Computed values

Hf2SrBaO6 (P4/mmm), +1% axial strain in the [110] direction
functional: r²SCAN
remark: doubtful
harmonic average of the effective mass of holes over crystal directions: 1.260 mₑ

Si2TeO3 (C2)
functional: GGA-PBE
harmonic average of the effective mass of holes over crystal directions: 1.455 mₑ

SnGe3TeSe3 (Pm), +2.4% biaxial strain in the (001) plane
functional: optB86b-vdW
harmonic average of the effective mass of holes over crystal directions: 0.519 mₑ

AlGaIn2N4 (P3m1)
functional: GGA-PBEsol
harmonic average of the effective mass of holes over crystal directions: 0.267 mₑ